| Compound | Space group | Case | Theory | Remark | E_f [eV] |
|---|---|---|---|---|---|
| wurtzite-stannite Cu2MnGeS4 | - | neutral germanium vacancy defect (Vac_Ge), vs. pure elements, 32 atoms/cell | SevenNet-l3i5 (machine-learned potential) | - | 2.20 |
| ScRhZn4 | F-43m | neutral Rh vacancy, 24-atom cell, from the pure elements | PBEsol | doubtful | 3.59 |
| tetragonal LaAu4Ga3 | No. 123 | neutral gold-on-gallium antisite defect (Au_Ga) (8-fold site), vs. pure elements, 32 atoms/cell | PET-OMat-S (machine-learned potential) | - | 0.68 |
| tetragonal Cs2InF5 | No. 123 | neutral fluorine vacancy defect (Vac_F) (5-fold site), vs. pure elements, 32 atoms/cell | r²SCAN+rVV10 | - | 5.29 |
| NaBaAgSnS4 | I-4 | neutral S vacancy, 32-atom cell, from the pure elements | r²SCAN | - | 1.81 |
| half-Heusler YbPtSb | - | neutral ytterbium-on-platinum antisite defect (Yb_Pt), vs. pure elements, 24 atoms/cell | HSE06 | doubtful: it includes the strain energy of another functional's geometry | 2.49 |
| RuRh2Al3 | P4/mmm | neutral Al vacancy (14-fold site), 24-atom cell, from the pure elements | PBEsol | - | 4.22 |
| trigonal Cs3H2F | No. 164 | neutral cesium self-interstitial (Cs_i), vs. pure elements, 24 atoms/cell | PET-OMat-S (machine-learned potential) | - | 2.29 |
| β-BiI | C2/m | neutral I vacancy (site 1 of 2), 24-atom cell, Bi-rich | r²SCAN | doubtful: it includes the strain energy of another functional's geometry | 1.14 |
| tetragonal Sc4SbTe3 | No. 139 | neutral tellurium vacancy defect (Vac_Te) (site 1 of 2), vs. pure elements, 32 atoms/cell | r²SCAN-L | doubtful: it includes the strain energy of another functional's geometry | 3.52 |
| monoclinic ScFe5Ga7 | No. 8 | neutral iron vacancy defect (Vac_Fe) (next to 4 Fe and 6 Ga), vs. pure elements, 26 atoms/cell | r²SCAN+rVV10 | doubtful: it includes the strain energy of another functional's geometry | 1.80 |
| SiGe | P-6m2 | neutral Ge vacancy (site 2 of 3), 36-atom cell, Ge-rich | PBEsol | - | 3.09 |
| tetragonal MnFe4Co2Ni | No. 139 | neutral manganese-on-nickel antisite defect (Mn_Ni), vs. pure elements, 32 atoms/cell | PET-OMat-S (machine-learned potential) | - | -0.06 |
| monoclinic In6GaAs2Sb5 | No. 8 | neutral antimony-on-arsenic antisite defect (Sb_As) (next to 1 Ga and 3 In), vs. pure elements, 42 atoms/cell | PET-OMAD-S+D3(BJ) (machine-learned potential) | - | 0.23 |
| orthorhombic SrMg2Ti2O7 | No. 44 | neutral titanium vacancy defect (Vac_Ti), vs. pure elements, 24 atoms/cell | HSE06 | doubtful: it includes the strain energy of another functional's geometry | 16.43 |
| hexagonal Ba4Mg2RhCu | No. 187 | neutral rhodium-on-magnesium antisite defect (Rh_Mg) (next to 3 Rh), vs. pure elements, 32 atoms/cell | MS-PBEl | doubtful: it includes the strain energy of another functional's geometry | 0.34 |